Calculated properties

A neutral Cu interstitial in CaZnF4 (space group C2/c) (24-atom cell, from the pure elements) was studied in DFT-PBEsol (remark: doubtful: it relaxed to a cell whose proportions differ from the given one's by over 8%), where its defect formation enthalpy ΔHf equals 4.37 eV.
A neutral missing aluminum atom (v_Al) (site 4 of 4) in ordered AlAs0.25Sb0.75 (space group Cm, #8) (pure-element reservoirs, 32-atom supercell) was studied in revTPSS (remark: doubtful: it includes the strain energy of another functional's geometry), where its defect formation enthalpy ΔHf equals 2.38 eV.
A neutral titanium-on-hafnium antisite defect (Ti_Hf) (site 1 of 3) in Hf4Ti2SiGeO16 (space group P-4m2, #115) (pure-element reservoirs, 24-atom supercell) was studied in PW91 (remark: doubtful: it includes the strain energy of another functional's geometry), where its defect formation enthalpy ΔHf equals 2.55 eV.
Within DFT-r2SCAN, a neutral H interstitial in HfO2 (space group Pca21) (24-atom cell, O-rich) is found to have a defect formation enthalpy ΔHf of 3.15 eV.
Within DFT-PBEsol, a neutral hafnium-on-nickel antisite defect (Hf_Ni) (16-fold site) in HfNi5 (space group F-43m, #216) (24-site supercell, μ_Ni at the Ni-rich limit) is found to have a defect formation enthalpy ΔHf of 0.72 eV.
Within PET-OMAD-S (machine-learned potential), neutral interstitial copper (Cu_i) in Ga4P3N (space group P-43m, #215) (pure-element reservoirs, 32-atom supercell) is found to have a defect formation enthalpy ΔHf of 0.93 eV.
A neutral C vacancy (next to 1 Ge and 3 Si) in GeSiC2 (space group P3m1) (under -1% of biaxial strain in the (0001) plane, 32-atom cell, from the pure elements) was studied in DFT-r2SCAN (remark: doubtful: it includes the strain energy of another functional's geometry), where its defect formation enthalpy ΔHf equals 4.26 eV.
A neutral missing scandium atom (v_Sc) in orthorhombic perovskite LaScO3 (pure-element reservoirs, 40-atom supercell) was studied in DFT-PBEsol, where its defect formation enthalpy ΔHf equals 13.58 eV.